DFT results

* silanol-terminated SiO2 (α-cristobalite, (101) face) with 4.9 single ≡Si–OH sites per nm², surface O atom (bonded to H and Si, and to Ta of the adsorbate; level with the adsorbate-free surface's top heavy atom) beside the adsorbed product of the step O-TaCl4* + AlMe3 → O-TaMeCl3* + AlMe2Cl (earlier: TaCl5 binds at O-H and loses Cl as HCl), adsorbed at a surface density of 0.61 × 10¹⁴ per cm²: r²SCAN+rVV10 (remark: the product may have lower forms) bond length O-H 0.97 Å, bond length O-Si 1.66 Å, bond length O-Ta (to the adsorbate) 2.53 Å